DFT results

According to SG4, PbZnTe2 (#160) (+2% isotropic strain within the (0001) plane) has a direction-averaged hole mass m_h (harmonic mean) of 0.410 m_e.

At the MS-B86bl level, LaCoGe3 (#107) shows a ΔE_f of -0.7 eV atom⁻¹.

At the MACE-MPA-0+D3(BJ) (machine-learned potential) level, Ca2AuO2Cl (#166) (-2% isotropic strain within the (0001) plane) shows an E_strain of 6.135 meV/atom and a mean in-plane normal stress in the tension-positive convention of -2.629 GPa.

According to HSE06, Sc4TeSe5 (#5) (under uniaxial strain of +2.4% in the [100] direction) has a calculated VBM–CBM gap of 1.7 eV.

At the MS-B86bl level, Mn7Os (I4/mmm) (remark: doubtful: it includes the strain energy of another functional's geometry) shows a ΔE_f of 0.0 eV atom⁻¹.

At the PET-OMat-S (machine-learned potential) level, RuRhCo (#25) shows an atomic volume of 13 Å3/atom.

At the LDA level, SrZrSb (#139) (remark: doubtful: it includes the strain energy of another functional's geometry) shows a ΔE_f of -0.8 eV atom⁻¹.

According to HSE06, MoTa2W5 (#6) has a ΔE_f of -0.1 eV atom⁻¹.

At the PBEsol level, MgTaCo6 (#123) shows a bulk modulus B_0 of 202 GPa.

According to r2SCAN, Ge2BiSbTe6 (#8) has an atomic volume of 32 Å3/atom.

At the PET-OMat-S (machine-learned potential) level, Ba5In (#123) shows an elastic tensor component C44 of 8.68 GPa, an isotropic Poisson ratio (VRH) of 0.210, a polycrystalline longitudinal elastic wave velocity v_l of 2.256 km/s, a v_t (polycrystal) of 1.367 km/s and a Debye temperature (elastic) of 117.5 K.

According to PBEsol, Ta2Ge (#139) has a bulk modulus B_0 of 199 GPa.

At the PBEsol level, AlCrRh4Ga2 (#123) shows an atomic volume of 13 Å3/atom.

According to PET-MAD-S 1.6 (machine-learned potential), SnMgS2 (#122) has a ΔE_f of -0.9 eV atom⁻¹.

At the HSE06 level, SnGe3Se3Te (Amm2) (+1% biaxial strain in the (100) plane) shows a calculated VBM–CBM gap of 0.5 eV.

According to PBEsol, Y2Pt2In (#127) has a bulk modulus B_0 of 109 GPa.

According to HSE06, Mg3Cd2ZnSe6 (#115) has an average electron effective mass of 0.17 m_e.

At the r2SCAN level, LaIrSbO6 (#149) (-1.5% isotropic strain within the (0001) plane) shows an atomic volume of 14 Å3/atom.

At the LDA level, FePb2C6P6 (#147) shows a calculated VBM–CBM gap of 0.6 eV.

According to PBEsol, Ba2OsAs2 (#139) has a net spin moment of 0.0 Bohr magnetons per atom.

At the HSE03 level, Ti3Mo5 (P4/mmm) (-2.4% biaxial strain in the (110) plane) shows an atomic volume of 15 Å3/atom.

At the rev-vdW-DF2 level, Ti4NiAg (P4/mmm) shows a N(E) within ~0.2 eV of E_F of 0.718 states/eV per atom.

According to PBEsol, CaCu2VS4 (I-42m) (at 3 GPa) has a N(E) within ~0.2 eV of E_F of 0.459 states/eV per atom, a spin polarisation in the vicinity of the Fermi level of 99.97 % and a largest on-site spin moment of 1.005 μB.

According to rSCAN, Sr2AgBi (P4/mmm) (started as P4/mmm (form 2)) has a calculated VBM–CBM gap of 0.0 eV.